At the r2SCAN meta-GGA level, a Zn atom (bonded to 4 O; to 5 O without the defect; 3.29 Å from the defect) at interstitial H (charge -1; as a hydroxyl; nearest metals Zn at 2.4 Å, Ga at 2.7 Å, In at 2.8 Å, In at 2.9 Å and Zn at 3.3 Å) in a-InGaZnO4 (remark: such values missed their lab check; a learned potential made the glass; metals trap two of the electrons, and in HSE06 such forms are almost never as stable as charge +1; includes a lasting rearrangement of the glass) shows an electric quadrupole interaction constant C_Q(⁶⁷Zn) of 42.5 MHz and a quadrupolar asymmetry of 0.21.